Computed values

Calculations on orthorhombic Ba2SiO4 (Pnma) (temperature: 300) with Boltzmann equation in PET-MAD, on a structure that the potential relaxed and DFT didn't yield a share of the lattice thermal conductivity that is tunnelling between modes at 300 K by the Boltzmann equation in a learned potential of 38.62 %, a share of the heat-carrying phonons' scattering that is by four-phonon collisions at 300 K by the Boltzmann equation in a learned potential of 21.3 %, a free path beyond which half of the heat is carried at 300 K by the Boltzmann equation in a learned potential of 1.6 nm, a lattice thermal conductivity along a at 300 K by the Boltzmann equation in a learned potential of 1.09 W/(m K), a lattice thermal conductivity along b at 300 K by the Boltzmann equation in a learned potential of 0.98 W/(m K) and a lattice thermal conductivity along c at 300 K by the Boltzmann equation in a learned potential of 0.63 W/(m K). With DFT-r2SCAN, we obtain for Nb₂ZrN (P4/nmm, No. 129) a density of 7.97 g/cm³, an energy above competing phases of 12 meV/atom, a cohesive energy of 6.78 eV/atom and a states at Fermi level of 0.82 per eV per atom. With DFT-r2SCAN, we obtain for NiZn₄S₅ (C2, No. 5) a formation energy of -0.84 eV per atom. Calculations on CoFe₂As₂P₄ (P1̄, No. 2) with DFT-r2SCAN yield a density of 6.08 g/cm³. With DFT-r2SCAN, we obtain for Ho₃O₇As (C2/m, No. 12) a shear modulus of 53 GPa and a Young's modulus of 140 GPa. With DFT-HSE06, we obtain for Cd₄BaS₅ (P4̄m2, No. 115) a calculated least direct gap of 2.46 eV. With r²SCAN, from the Fermi surface, we obtain for OsW₂N (P6₃/mmc, No. 194) a mean plasma frequency of 4.08 eV. With DFT-HSE06, we obtain for V₂RhIn₅Zn₄O₁₈ (C2/m, No. 12) a calculated least direct gap of 2.69 eV, a density of 6.35 g/cm³ and an energy above competing phases of 39 meV/atom. Calculations on a (203̄) slab of bismuth oxide (Bi₂O₃) (C2/c, No. 15) with r²SCAN+rVV10 yield a surface energy of 0.36 J/m². Calculations on molybdenum trioxide (MoO₃) (Amm2, No. 38) with r²SCAN+rVV10 yield a density of 4.23 g/cm³, an energy above competing phases of 30 meV/atom and a cohesive energy of 5.70 eV/atom. Experiment gives MoO3 (Pnma) a density of 4.7 g/cm³ (given as relative density). Experiment gives MoO3 (rhombic, Pnma) a cohesive energy of 5.5367 eV per atom (0 K). Calculations on BiTe₅ (Cmcm, No. 63) with rev-vdW-DF2 yield a volume of 33.1 Å³ per atom. With DFT-r2SCAN, we obtain for Li8Cu3AlSi4 (P-43m) a bulk modulus of 70 GPa.